DFT results

monoclinic intermetallic Ni₃Pb₄ [C2/m, no. 12] by MACE-MPA-0 (machine-learned potential) (remark: without LO-TO splitting) -> highest Γ-point phonon frequency 168 cm-1
tetragonal barium lanthanum copper sulfide (BaLa₂CuS₅) [I4/mcm, no. 140] by PET-OMat-S (machine-learned potential) -> bulk modulus B0 58 GPa
cubic strontium nickel oxide (Sr₃NiO) [Pm3̄m, no. 221] by DFT-r2SCAN -> E_f -0.97 eV atom⁻¹
CoPt6Cu5 [Immm] by DFT-PBEsol -> average DOS within approximately ±0.4 eV of the Fermi level 0.983 states/eV per atom, spin polarization near EF -22.94 %, maximum local spin moment 2.020 Bohr magnetons
NbO2 [I41/amd], +3% biaxial strain in the (001) plane, other dimensions held by DFT-r2SCAN -> average DOS within approximately ±0.2 eV of the Fermi level 0.317 states/eV per atom, E(ε) − E(0) 42.47 meV/atom, mean in-plane stress (negative in compression) 17.79 GPa
tetragonal LaAgOSe [P4/nmm, no. 129] by SevenNet-l3i5 (machine-learned potential) (remark: without LO-TO splitting) -> highest Γ-point phonon frequency 425 cm-1
rhombohedral ordered Hg₀.₂Cd₀.₈Se₀.₄Te₀.₆ [R3m, no. 160], at the lattice parameters of HgZn₄Se₂Te₃ by DFT-HSE06 -> calculated energy gap 1.07 eV
rhombohedral intermetallic TaNb₆Co₆ [R3̄m, no. 166], +1.5% biaxial strain in (101̄0), no Poisson relaxation by DFT-r2SCAN -> ⟨dNN⟩ 2.554 angstrom, min. Ta–1NN distance 2.528 angstrom, longest Ta bond length in the first coordination shell 2.534 angstrom
rhombohedral Si₃Ge₆C [R3m, no. 160], uniaxial [0001] strain of -2% by DFT-r2SCAN -> mean transverse strain ε_trans 0.357 %
rhombohedral intermetallic Sc₄Pt₂PdNi [R3̄m, no. 166], at p = 8 GPa by SOGGA11 -> average DOS within approximately ±0.2 eV of the Fermi level 0.623 states/eV per atom
tetragonal calcium silver germanide (CaAg₆Ge₂) [P4/mmm, no. 123], (001)-plane biaxial strain: +2% by DFT-PBEsol -> average DOS within approximately ±0.2 eV of the Fermi level 0.272 states/eV per atom, E(ε) − E(0) 3.680 meV/atom, mean in-plane stress (negative in compression) 1.549 GPa
triclinic C₇H₁₀O₅ [P1, no. 1], at p = 2 GPa by HSE06+D3(BJ) -> calculated energy gap 6.48 eV